Task: estimate the r2SCAN+rVV10 result for triclinic C15H15ClN4O4 in P-1.
Answer: density-of-states mass of conduction electrons 11 m₀, CB effective density of states at 300 K 8.9e+20 cm⁻³, splitting between the lowest and second-lowest conduction bands 0.13 eV, effective mass of holes 21 m₀, hole DOS effective mass 9.8 m₀ and effective density of states in the valence band at 300 K 7.7e+20 cm⁻³